{"compound": "ordered Na₀.₇₅Li₀.₂₅CuS", "space_group": "C2/m, monoclinic", "method": "HSE06", "average nearest-neighbor distance around Na (CN = 12) [angstrom]": 3.009, "average nearest-neighbor distance around Li (CN = 12) [angstrom]": 2.917}